Relaxed structures from a DFT study of Au on Si's site in SiC (F-43m); 3C polytype

They can include metastable forms, forms that only their symmetry keeps from distorting, and reference structures, such as a clean host or a free molecule. Many lattices were held, and may come from another functional. Learned potentials proposed many of the starting structures, and made any amorphous part.

A supercell with the defect (1 Au, 108 C and 107 Si atoms, charge +1, net moment 2 μB), relaxed in HSE06:
216
Lattice="0 13.0701 0 -13.0701 0 0 0 0 13.0701" pbc="T T T"
Si -4.359 -0.001 0.002
Si -6.535 2.179 0
Si -2.202 2.212 0.034
Si -4.365 4.366 0.007
Si 0.001 4.367 0.001
Si -10.889 6.536 -0.001
Si -6.535 6.535 0.001
Si -2.181 6.536 0.001
Si -8.704 8.705 0.002
Si -0.002 8.706 -0.001
Si -10.87 10.858 0.01
Si -6.536 10.891 0
Au -13.058 13.065 0.004
C -7.626 1.089 1.089
C -3.268 1.089 1.095
C -9.782 3.291 1.093
C -5.447 3.268 1.091
C -1.091 3.283 1.098
C -11.98 5.448 1.09
C -3.271 5.449 1.092
C -7.619 5.45 1.091
C -9.8 7.623 1.09
C -5.452 7.62 1.092
C -1.091 7.624 1.091
C -11.982 9.796 1.092
C -7.625 9.803 1.089
C -3.29 9.779 1.095
C -9.808 11.981 1.087
C -5.445 11.981 1.09
C -11.877 1.248 1.209
C -1.224 11.846 1.224
Si -6.536 0 2.179
Si -2.207 0.007 2.217
Si -8.706 2.186 2.178
Si -4.363 2.183 2.186
Si -0.021 2.223 2.223
Si -10.888 4.367 2.183
Si -6.535 4.359 2.181
Si -2.187 4.37 2.189
Si -8.71 6.536 2.181
Si -4.362 6.536 2.182
Si -0.001 6.536 2.181
Si -10.887 8.706 2.183
Si -6.537 8.712 2.181
Si -2.185 8.704 2.183
Si -13.061 10.853 2.215
Si -8.711 10.888 2.181
Si -4.365 10.887 2.183
Si -10.872 13.057 2.206
C -9.793 1.1 3.278
C -5.448 1.09 3.27
C -1.094 1.094 3.277
C -11.977 3.294 3.293
C -7.622 3.27 3.27
C -3.27 3.27 3.271
C -9.799 5.449 3.27
C -5.447 5.446 3.27
C -1.092 5.451 3.272
C -11.98 7.622 3.27
C -7.624 7.625 3.269
C -3.273 7.621 3.272
C -9.803 9.802 3.268
C -5.45 9.8 3.27
C -1.098 9.78 3.29
C -11.983 11.978 3.272
C -7.625 11.981 3.267
C -3.29 11.975 3.291
Si -4.37 0.001 4.369
Si -0.002 0.001 4.363
Si -10.892 2.187 4.366
Si -6.535 2.181 4.358
Si -2.186 2.184 4.367
Si -8.711 4.359 4.358
Si -4.36 4.36 4.361
Si -0.004 4.373 4.372
Si -10.888 6.536 4.359
Si -6.536 6.535 4.359
Si -2.183 6.536 4.361
Si -13.068 8.7 4.37
Si -8.711 8.712 4.358
Si -4.361 8.712 4.359
Si -10.888 10.886 4.364
Si -6.537 10.889 4.358
Si -2.185 10.887 4.366
Si -8.706 13.067 4.363
C -11.98 1.09 5.446
C -7.621 1.092 5.447
C -3.271 1.09 5.45
C -9.798 3.271 5.448
C -5.446 3.268 5.447
C -1.091 3.271 5.45
C -7.623 5.446 5.446
C -3.27 5.446 5.448
C -9.8 7.624 5.445
C -5.447 7.623 5.447
C -11.98 9.8 5.448
C -7.624 9.801 5.445
C -3.272 9.799 5.449
C -9.801 11.98 5.446
C -1.091 11.98 5.446
C -11.978 5.452 5.451
C -1.093 7.619 5.452
C -5.452 11.979 5.45
Si -10.89 0.001 6.534
Si -2.18 0 6.534
Si -8.71 2.182 6.534
Si -4.358 2.181 6.536
Si 0 2.181 6.535
Si -10.888 4.361 6.534
Si -6.534 4.358 6.535
Si -2.181 4.359 6.536
Si -8.711 6.536 6.534
Si -4.359 6.535 6.536
Si 0 6.535 6.535
Si -10.888 8.711 6.534
Si -6.535 8.712 6.535
Si -2.183 8.71 6.535
Si -8.71 10.889 6.534
Si -4.361 10.888 6.535
Si -0.001 10.89 6.534
Si -6.535 13.069 6.535
C -9.798 1.091 7.62
C -5.447 1.091 7.624
C -1.089 1.089 7.624
C -11.978 3.271 7.62
C -7.622 3.268 7.624
C -3.269 3.269 7.625
C -9.799 5.446 7.623
C -5.446 5.445 7.625
C -1.091 5.449 7.621
C -11.978 7.619 7.617
C -7.623 7.623 7.623
C -3.27 7.623 7.625
C -9.799 9.8 7.62
C -5.447 9.801 7.624
C -1.091 9.799 7.62
C -11.98 11.98 7.623
C -7.619 11.979 7.619
C -3.27 11.979 7.622
Si -13.068 -0.001 8.705
Si -8.7 0.003 8.7
Si -10.882 2.185 8.701
Si -6.534 2.18 8.713
Si -2.176 2.181 8.705
Si -13.063 4.37 8.7
Si -8.709 4.36 8.71
Si -4.358 4.357 8.713
Si -10.887 6.536 8.708
Si -6.534 6.535 8.712
Si -2.181 6.534 8.711
Si -8.71 8.712 8.71
Si -4.36 8.71 8.711
Si -0.003 8.698 8.698
Si -10.887 10.886 8.704
Si -6.534 10.889 8.711
Si -2.185 10.882 8.702
Si -4.364 13.063 8.706
C -11.974 1.093 9.79
C -7.622 1.09 9.801
C -3.273 1.095 9.795
C -9.8 3.27 9.8
C -5.444 3.268 9.802
C -1.092 3.285 9.785
C -7.622 5.445 9.801
C -3.269 5.446 9.801
C -11.978 5.45 9.799
C -9.798 7.621 9.798
C -5.445 7.623 9.801
C -1.091 7.62 9.799
C -11.976 9.776 9.775
C -7.621 9.8 9.8
C -3.269 9.8 9.801
C -9.781 11.977 9.779
C -5.446 11.979 9.803
C -1.089 11.972 9.792
Si -0.016 10.845 10.85
Si -10.861 0.011 10.853
Si -6.535 0 10.891
Si -13.033 2.219 10.853
Si -8.707 2.183 10.886
Si -4.362 2.179 10.893
Si -10.881 4.37 10.883
Si -6.534 4.357 10.89
Si -2.177 4.365 10.889
Si -8.709 6.536 10.888
Si -4.359 6.534 10.889
Si 0 6.536 10.889
Si -10.89 8.703 10.883
Si -6.534 8.712 10.888
Si -2.185 8.703 10.886
Si -8.706 10.891 10.884
Si -4.363 10.884 10.888
Si -2.199 13.037 10.864
C -11.868 11.851 11.825
C -1.183 1.219 11.862
C -9.803 1.092 11.978
C -5.444 1.088 11.982
C -11.974 3.283 11.976
C -7.622 3.269 11.98
C -3.276 3.279 11.976
C -5.447 5.446 11.979
C -1.089 5.447 11.981
C -9.797 5.451 11.979
C -11.98 7.624 11.979
C -7.62 7.622 11.978
C -3.271 7.62 11.98
C -9.788 9.787 11.97
C -5.448 9.801 11.98
C -1.093 9.792 11.976
C -7.626 11.981 11.981
C -3.267 11.975 11.983
Si -8.712 0.002 13.068
Si -10.861 2.219 13.054
Si -8.7 4.37 13.067
Si -4.37 8.701 13.069
Si -2.207 10.851 13.063

A supercell with the defect (1 Au, 108 C and 107 Si atoms, charge +1), relaxed in HSE06:
216
Lattice="0 13.0701 0 -13.0701 0 0 0 0 13.0701" pbc="T T T"
Si -8.716 0 0.001
Si -4.355 0 0
Au -0.001 0.003 0
Si -6.535 2.178 0
Si -2.196 2.218 0.015
Si -4.368 4.367 0.004
Si 0 4.37 0
Si -10.888 6.535 0
Si -6.535 6.535 0
Si -2.182 6.535 0
Si -8.703 8.703 0.004
Si 0 8.699 0
Si -10.877 10.853 0.015
Si -6.535 10.892 0
C -7.627 1.089 1.089
C -3.256 1.088 1.088
C -9.788 3.285 1.096
C -5.446 3.266 1.09
C -1.093 3.287 1.097
C -11.979 5.448 1.091
C -7.619 5.448 1.093
C -3.273 5.45 1.091
C -9.797 7.619 1.092
C -5.451 7.622 1.092
C -1.091 7.621 1.091
C -11.978 9.783 1.096
C -7.624 9.803 1.091
C -3.281 9.785 1.096
C -9.813 11.979 1.088
C -5.443 11.982 1.088
C -11.89 1.24 1.23
C -1.18 11.831 1.23
Si -6.534 0 2.178
Si -2.194 0.014 2.211
Si -8.707 2.182 2.181
Si -4.357 2.181 2.181
Si -0.025 2.232 2.227
Si -10.888 4.368 2.186
Si -6.533 4.357 2.182
Si -2.188 4.371 2.187
Si -8.708 6.534 2.183
Si -4.361 6.536 2.182
Si 0 6.535 2.182
Si -10.882 8.698 2.188
Si -6.536 8.713 2.182
Si -2.181 8.702 2.185
Si -13.045 10.838 2.226
Si -8.712 10.887 2.183
Si -4.363 10.888 2.18
Si -10.878 13.056 2.21
C -9.792 1.097 3.281
C -5.445 1.089 3.267
C -1.091 1.095 3.278
C -11.977 3.297 3.296
C -7.622 3.269 3.27
C -3.268 3.269 3.269
C -9.797 5.449 3.273
C -5.447 5.446 3.27
C -1.092 5.451 3.273
C -11.978 7.618 3.274
C -7.623 7.625 3.27
C -3.272 7.622 3.272
C -9.801 9.799 3.271
C -5.447 9.802 3.27
C -1.093 9.773 3.295
C -11.979 11.973 3.279
C -7.624 11.98 3.267
C -3.278 11.973 3.28
Si -4.364 0.003 4.364
Si 0.001 0 4.364
Si -10.89 2.185 4.366
Si -6.533 2.18 4.358
Si -2.186 2.184 4.367
Si -8.71 4.358 4.36
Si -4.36 4.359 4.36
Si -0.004 4.374 4.375
Si -10.887 6.534 4.363
Si -6.535 6.535 4.359
Si -2.183 6.536 4.361
Si -13.066 8.696 4.374
Si -8.709 8.711 4.361
Si -4.359 8.712 4.359
Si -10.884 10.884 4.368
Si -6.535 10.89 4.358
Si -2.179 10.885 4.365
Si -8.706 13.067 4.365
C -11.98 1.09 5.446
C -7.621 1.091 5.448
C -3.27 1.09 5.448
C -9.799 3.27 5.449
C -5.446 3.268 5.446
C -1.091 3.27 5.449
C -7.623 5.446 5.447
C -3.271 5.446 5.447
C -9.8 7.625 5.448
C -5.447 7.625 5.447
C -7.624 9.803 5.447
C -3.271 9.801 5.448
C -9.8 11.98 5.449
C -5.448 11.979 5.447
C -1.09 11.98 5.445
C -11.978 5.451 5.454
C -1.092 7.619 5.453
C -11.979 9.8 5.45
Si -10.891 0 6.536
Si -6.535 0 6.535
Si -2.179 0 6.534
Si -8.711 2.18 6.536
Si -4.359 2.18 6.534
Si 0 2.18 6.535
Si -10.888 4.359 6.536
Si -6.535 4.357 6.535
Si -2.182 4.359 6.534
Si -8.711 6.535 6.536
Si -4.36 6.535 6.535
Si 0 6.535 6.535
Si -10.888 8.711 6.536
Si -6.535 8.713 6.535
Si -2.182 8.711 6.535
Si -8.711 10.89 6.536
Si -4.359 10.89 6.534
Si 0 10.891 6.535
C -9.801 1.09 7.623
C -5.449 1.091 7.622
C -1.09 1.09 7.625
C -11.979 3.27 7.621
C -7.624 3.268 7.624
C -3.272 3.27 7.621
C -9.8 5.446 7.624
C -5.447 5.446 7.623
C -1.093 5.451 7.617
C -11.978 7.619 7.618
C -7.624 7.625 7.624
C -3.271 7.625 7.623
C -9.8 9.801 7.623
C -5.447 9.803 7.624
C -1.092 9.8 7.62
C -11.981 11.98 7.625
C -7.622 11.979 7.623
C -3.27 11.98 7.621
Si -8.706 0.003 8.706
Si -0.001 0 8.707
Si -10.885 2.185 8.704
Si -6.537 2.18 8.713
Si -2.18 2.185 8.704
Si -13.066 4.374 8.696
Si -8.71 4.359 8.711
Si -4.361 4.358 8.71
Si -10.888 6.536 8.709
Si -6.536 6.535 8.711
Si -2.183 6.534 8.708
Si -8.711 8.712 8.711
Si -4.361 8.711 8.71
Si -0.005 8.696 8.696
Si -10.892 10.885 8.706
Si -6.535 10.89 8.713
Si -2.187 10.884 8.702
Si -4.365 13.067 8.706
C -11.979 1.095 9.792
C -7.626 1.089 9.804
C -3.279 1.097 9.79
C -9.802 3.27 9.801
C -5.449 3.269 9.8
C -1.094 3.297 9.775
C -7.624 5.446 9.801
C -3.273 5.449 9.798
C -11.979 5.451 9.797
C -9.798 7.622 9.799
C -5.448 7.625 9.8
C -1.092 7.618 9.797
C -11.977 9.773 9.776
C -7.624 9.802 9.801
C -3.27 9.799 9.8
C -9.792 11.973 9.79
C -5.447 11.981 9.803
C -1.092 11.973 9.791
Si -13.045 2.232 10.843
Si -0.025 10.838 10.844
Si -10.876 0.015 10.859
Si -6.536 0 10.892
Si -8.714 2.181 10.889
Si -4.364 2.182 10.889
Si -10.883 4.371 10.884
Si -6.537 4.357 10.888
Si -2.182 4.368 10.884
Si -8.71 6.536 10.888
Si -4.363 6.534 10.887
Si 0 6.535 10.888
Si -10.89 8.702 10.886
Si -6.535 8.713 10.889
Si -2.188 8.698 10.883
Si -8.708 10.888 10.891
Si -4.359 10.887 10.888
Si -2.193 13.056 10.861
C -1.181 1.24 11.84
C -11.891 11.832 11.841
C -9.814 1.088 11.982
C -5.444 1.089 11.982
C -11.977 3.287 11.974
C -7.625 3.266 11.98
C -3.282 3.285 11.974
C -9.798 5.45 11.979
C -5.451 5.448 11.978
C -1.092 5.448 11.979
C -11.979 7.621 11.979
C -7.62 7.622 11.978
C -3.273 7.619 11.979
C -9.79 9.785 11.975
C -5.447 9.803 11.98
C -1.093 9.783 11.975
C -7.628 11.982 11.982
C -3.258 11.979 11.982
Si -10.875 2.218 13.055
Si -8.703 4.367 13.067
Si -4.367 8.703 13.066
Si -2.195 10.852 13.056
